DFT results

- SnPbGe5Se5Te2 (Imm2): LAK (remark: doubtful: it includes the strain energy of another functional's geometry) excess enthalpy over a mechanical mixture of Imm2 Sn2Ge5Se5Te2 and Imm2 Pb2Ge5Se5Te2 -2.425 meV/atom